1. 1T-TiTe2 (space group P-3m1), Ge substituting for Te, 1 in 18: r2SCAN+D3(BJ) density of states within about 0.4 eV of the Fermi level 0.435 states/eV per atom
2. Sr2Au2Al (space group Fdd2), neutral Al-on-Au antisite, 30-atom cell: r2SCAN+rVV10 density of states within about 0.4 eV of the Fermi level 0.539 states/eV per atom
3. Al$_4$Ni$_2$PtRu (space group P4/mmm, tetragonal), Au at the Ni position (Au$_{Ni}$) (site 1 of 2), 1 of 8 replaced: DFT-PBEsol density of states within about 0.4 eV of the Fermi level 0.391 states/eV per atom
4. Mo$_8$TaTi$_3$ (space group Immm, orthorhombic), Fe at the Mo position (Fe$_{Mo}$) (next to 4 Mo, 1 Ta and 3 Ti), 1 of 24 replaced: r2SCAN+rVV10 density of states within about 0.4 eV of the Fermi level 0.669 states/eV per atom